Al9Sr4Ba in #166 by PBE+D3 => calculated band gap E_g 0.0 eV
Al2In3NAs4 in #8, Zn on the Al site (site 2 of 2), 1 of 6 replaced by MACE-MPA-0+D3(BJ) (machine-learned potential) => substitution energy 0.8 eV
LuLaO3(11-20) slab in #156, 3.8 Å slab by HSE06 hybrid DFT => calculated direct band gap 4.272 eV [experiment: bulk LuLaO3 (perovskite, Pnma): optical gap 5.6 eV]
alpha-Hf(10-10) slab, 13.9 Å slab by GGA-PBE => mean nearest-neighbour distance 3.097 Å, height difference between the highest and lowest nuclei in the film 11.80 Å, closest atom–atom distance 3.078 Å
GeSe2, 2D slab by r2SCAN meta-GGA => electron affinity χ 4.3 eV
GeSb2Se2Te2 in #160, 2D slab, 1L by rev-vdW-DF2 => mean nearest-neighbour distance 2.872 Å, vertical height h between the lowest and highest atoms 10.98 Å, unit-cell edge length a 4.112 Å
Pt2NbSe6 in #164 by GFN1-xTB (tight binding) => electronic density of states near the Fermi level (within about 0.4 eV) 0.914 states/eV per atom
AgCa(010) slab in #63, 17.1 Å slab by r2SCAN meta-GGA (remark: doubtful) => electronic density of states near the Fermi level (within about 0.2 eV) 0.635 states/eV per atom
BN in #187, 2D slab, 2L by rVV10 (remark: doubtful) => electron affinity χ 1.4 eV [experiment: BN (cubic, F-43m): electron affinity -0.3 eV]
Mo2W2TaC5 in #156, Mn on the W site (site 1 of 2), x_Mn = 16.7% by GGA-PBE => electronic density of states near the Fermi level (within about 0.4 eV) 0.279 states/eV per atom
ZrS in P4/nmm, (001) surface, 16.1 Å film by DFT-LDA => electronic density of states near the Fermi level (within about 0.2 eV) 0.572 states/eV per atom
TlSe-type InTe, Al on the In site (4-fold site), 1 of 16 replaced by GGA-PBE => unit-cell edge length a 8.617 Å, c lattice constant 7.176 Å, average distance from the impurity site to the 4 nearest atoms 2.682 Å, volume change per atom -0.622 %
KCuMnS2 in I-4m2, (100) surface, 7.8 Å film by GGA-PBEsol => electron affinity χ 3.3 eV
Rb2BrI(110) slab in #123, 14.2 Å slab by GGA-PBEsol => surface energy γ 0.1 J/m^2
TaP2 in #12 by GGA-PBEsol => closest atom–atom distance 2.199 Å
Zr2Hf3N5 in #166 by GGA-PBE (remark: doubtful: it includes the strain energy of another functional's geometry) => ΔH_f -1.8 eV per atom
MoTe2 in #11, neutral interstitial H atom, 24-atom supercell, Mo-rich conditions by vdW-DF2 (remark: doubtful: it includes the strain energy of another functional's geometry) => defect formation enthalpy ΔH_f 0.9 eV
rhombohedral FeBiO3 in #161, neutral Bi monovacancy, supercell size: 30 atoms, reference: pure elements by GGA-PBEsol (remark: doubtful: it includes the strain energy of another functional's geometry) => defect formation enthalpy ΔH_f 4.0 eV
CoAl6 in Immm, (110) surface, 11.3 Å film by GGA-PBE => work function Φ 4.2 eV
Al13In2GeP12As4 in P1 by r2SCAN meta-GGA => calculated widest band gap in the vicinity of the Fermi level 1.335 eV, calculated energy gap between occupied and unoccupied states 0.000 eV
HfSiC2 in R3m, neutral Hf vacancy, 28-atom cell by PW91 (remark: doubtful: the moment doesn't fit the electron count, so bands are partly filled on this k-mesh) => net magnetic moment of the simulation cell (spin only) 0.871 μ_B, maximum site-projected spin moment 0.097 μ_B
Al2CS in #156 by GGA-PBEsol (remark: without LO-TO splitting) => maximum zone-center phonon frequency (no LO-TO splitting) 729 cm⁻¹
InN(11-20) slab, 7.1 Å slab by GGA-PBEsol => electron affinity χ 4.9 eV [experiment: InN (P63mc): electron affinity 5.8 eV]
GeSi4C in #156 by GGA-PBE => volume 18 Å^3/atom